Within HSE06@PBE, ordered W0.25Mo0.75S1.75Se0.25 (P3m1) is found to have a computed smallest valence-to-conduction band gap at the same k-point of 1.835 eV.